First-principles data

Ba3Ge5 (barium germanide) [Cmcm], compare: mixture by LDA against the same mixture relaxed again => ΔE_LDA vs. competing-phase mixture -28 meV per atom
CaAl2O4 [P21/m], compare: mixture by LDA against the same mixture relaxed again => ΔE_LDA vs. competing-phase mixture -65 meV per atom
Cu2InO4 (copper indium oxide) [I41/a], compare: mixture by LDA against the same mixture relaxed again => ΔE_LDA vs. competing-phase mixture -6 meV per atom
CaPd2As2 (calcium palladium arsenide) [I4/mmm], compare: mixture by LDA against the same mixture relaxed again => ΔE_LDA vs. competing-phase mixture 12 meV per atom
HfTaAs (hafnium tantalum arsenide) [Pnma], compare: mixture by LDA against the same mixture relaxed again => ΔE_LDA vs. competing-phase mixture -66 meV per atom
Zr3V3C (zirconium vanadium carbide) [Fd-3m], compare: mixture by LDA against the same mixture relaxed again => ΔE_LDA vs. competing-phase mixture 82 meV per atom
intermetallic Y2CoSn6 [Cmmm], compare: mixture by LDA against the same mixture relaxed again => ΔE_LDA vs. competing-phase mixture -37 meV per atom
CaCu3Ir4O12 [Im-3], compare: mixture by LDA against the same mixture relaxed again => ΔE_LDA vs. competing-phase mixture 58 meV per atom
Ba2Ga2O5 (barium gallium oxide) [Pbca], compare: mixture by LDA against the same mixture relaxed again => ΔE_LDA vs. competing-phase mixture 19 meV per atom
CaPdSi (calcium palladium silicide) [P21/c], compare: mixture by LDA against the same mixture relaxed again => ΔE_LDA vs. competing-phase mixture 0.0 meV per atom